DFT results

BiPo2O5F in P3m1, trigonal by r²SCAN => magnetic moment 0.0 μB/atom
NbAl2O5 in P63/mmc, hexagonal by r²SCAN => volume per atom 12 Å³/atom
CuBiBaF7 in P-1, triclinic by r²SCAN => formation energy from the elements -2.9 eV/atom
TiGeRuO6 in P21/c, monoclinic by r²SCAN+U => magnetic moment 0.0 μB/atom
Zn4PF5 in P2, monoclinic by PET-MAD, harmonic, on a structure that the potential relaxed and DFT didn't => lowest zone-center optical phonon frequency (MLIP, imaginary shown as negative) 24 cm^-1, highest Γ-point phonon frequency without LO-TO splitting (machine-learning potential) 511 cm^-1, MLIP-predicted frequency of the softest cell-doubling mode (negative for an unstable mode) 12 cm^-1, most negative phonon frequency (MLIP, 0 if no imaginary modes) 0 cm^-1, MLIP maximum phonon frequency 515 cm^-1, mean phonon frequency ⟨ω⟩ (MLIP) 238 cm^-1
Y7O7Te2Cl2F in R3m, rhombohedral by r²SCAN+rVV10 => ρ_calc 5.24 g/cm^3, energy relative to the most stable decomposition products 62 meV per atom, cohesive energy of the solid 6.56 eV/atom
Ni5As4 in P21/m by r²SCAN+rVV10 => formation energy from the elements -0.3 eV/atom
Ru3P4 in I4122, tetragonal by r²SCAN+rVV10 => formation energy from the elements -0.4 eV/atom